DFT results

We ran r2SCAN meta-GGA on the 13 O atoms (those within 4 Å of the defect) at an O vacancy (charge +2; the missing O was bonded to 3 Ga; nearest metals Ga at 1.7 Å, Ga at 2.1 Å, Ga at 2.2 Å, Ga at 2.4 Å and Ga at 3.2 Å) in amorphous In-Ga-O with In:Ga = 1:5 (remark: not checked against measurements; a learned potential made the glass; without the cell's charged background, about 0.2 eV higher per unit of positive charge) and found that its mean initial-state ΔEB(O 1s) relative to the same atoms with no defect is 0.32 eV. We ran r2SCAN+rVV10 on the removal of one surface atom as NH3(g) on HF-adsorbed β-Si₃N₄(0001) (2.7 HF per nm², starting termination 6.0 F and 6.0 NH per nm²) (1.50 nm² slab cell) (remark: not checked against measurements; a rebuilt layer, which a real surface needn't reach; an upper bound) and found that its energy cost of removal at the easiest site found, with any ligands abstracted from the surface is 7.26 eV. We ran r2SCAN ΔSCF on r2SCAN+rVV10 geometries on an O atom (bonded to 3 Ru of the surface) of reacted N2O (split into N2 (on Ru) and O (on Ru)) on Ru(0001) surface with a 1/4 ML p(2×2) oxygen adlayer in hcp hollow sites (surface concentration Γ = 0.99 nm⁻²) (remark: other products may be lower) and found that its O 1s core-level binding energy (CLBE, Fermi-level reference, aligned to one measured peak) is 529.94 eV. When the reaction O-H* + RuCp2 → O-Ru(C5H5)* + CpH (RuCp2 = bis(cyclopentadienyl)ruthenium) on amorphous SiO₂ surface bearing 4.1 OH groups per nm² (in-plane cell area 1.45 nm², pressure of the gas 10 Pa) is calculated with transition-state theory on rev-vdW-DF2//r2SCAN+rVV10 (remark: this method missed its lab check on sticking probabilities; includes a surface proton's move; one patch of a glass that a learned potential made; the adsorbed and transition states count from slightly different forms of the surface; the reference surface relaxed to a lower form; the slab has a lower form), the log10 of the site-normalised net rate (s⁻¹) at 150 °C, parallel reactions not considered is -13.9, the log10 of the site-normalised net rate (s⁻¹) at 250 °C, parallel reactions not considered is -10.4, the log10 of the site-normalised net rate (s⁻¹) at 350 °C, parallel reactions not considered is -8.0 and the log10 of the site-normalised net rate (s⁻¹) at 450 °C, parallel reactions not considered is -6.4.